First-principles data

Q: What does PBEsol ΔSCF on r²SCAN+rVV10 geometries give for a Hf atom (in Cl2Hf; bonded to 2 Cl, and to 2 O of the surface) of the adsorbed product of the step O-H* + O-HfCl3* → (O)2HfCl2* + HCl (earlier: HfCl4 binds at O-H and loses Cl as HCl) on hydroxylated monoclinic HfO2(-111), with 2.3 terminal OH and 2.3 bridging OH per nm² (coverage 0.76 per nm²) (remark: its lab check passed, but had no case like this; its calibration, in a metal, may not carry over; the product may have lower forms; less sure for a transition metal in a compound)?
A: The Hf 4f7/2 XPS binding energy referred to the vacuum level of the surface before adsorption and calibrated to a single measured peak is 21.38 eV.

Task: estimate the r²SCAN ΔSCF on r²SCAN+rVV10 geometries result for a Hf atom (in C4H15HfN2O3Si; bonded to 3 O and N, and to 2 O of the surface) of the adsorbed product of the step Hf-O-H* + SiH(NMe2)3 → Hf-O-SiH(NMe2)2* + HNMe2 (earlier: HfCl4 binds at O-H and loses Cl as HCl, then H2O replaces the grafted group's Cl with OH, releasing HCl (three times)) on α-cristobalite SiO2(101) with 4.9 single silanols per nm² (coverage 0.61 per nm²) (remark: its lab check passed, but had no case like this; its calibration, in a metal, may not carry over; the product may have lower forms; less sure for a transition metal in a compound).
Answer: Hf 4f7/2 XPS binding energy referred to the vacuum level of the surface before adsorption and calibrated to a single measured peak 22.57 eV